First-principles data

We ran DFT-r2SCAN on the (001) surface plane of Sc3Se4 (C2/m) and found that its specific surface energy is 0.45 J m-2.

We ran DFT-r2SCAN on the (120) surface plane of Sr3PbO4 (Fmm2) and found that its specific surface energy is 0.90 J m-2.

We ran DFT-r2SCAN on the (01-14) surface plane of HgGe5Si2SbAs (P3m1) (remark: may be polar) and found that its specific surface energy is 0.83 J m-2.

When the (301) surface plane of Ba3Bi4O12 (Im-3) is calculated with DFT-PBEsol, the specific surface energy is 0.76 J m-2.

When the (121) surface of FeInO3 (Pnma) is calculated with r²SCAN+U, the specific surface energy is 1.22 J m-2.

We ran r²SCAN+rVV10 on the (102) surface plane of chalcopyrite AgInTe2 and found that its specific surface energy is 0.42 J m-2.

When the (11-20) surface plane of V3WN4 (P-6m2) is calculated with DFT-r2SCAN, the specific surface energy is 3.14 J m-2.

When the (001) surface plane of W3Si2 (I4/mmm) is calculated with DFT-r2SCAN, the specific surface energy is 2.13 J m-2.